Computed values

* Ba2HfZrN4 [P4mm]: r2SCAN specific heat cv at 298 K 0.273 J/g·K
* ferroelectric NaNO2: r2SCAN specific heat cv at 298 K 1.07 J/g·K
* Zn5SeS4 [I-4m2]: r2SCAN specific heat cv at 298 K 0.426 J/g·K
* triclinic Na1 O6 Si2 Ti1 [P-1]: r²SCAN+U specific heat cv at 298 K 0.746 J/g·K
* tetragonal Ca1 F6 Mn2 [P42/mnm]: r²SCAN+U specific heat cv at 298 K 0.747 J/g·K
* rhombohedral As3 Na1 O12 Zr2 [R-3c]: r2SCAN specific heat cv at 298 K 0.531 J/g·K
* monoclinic Ca6 Se5 Te1 [C2/m]: r²SCAN+rVV10 specific heat cv at 298 K 0.374 J/g·K
* monoclinic Ba2 Ge1 O10 Si3 [P21]: r2SCAN specific heat cv at 298 K 0.461 J/g·K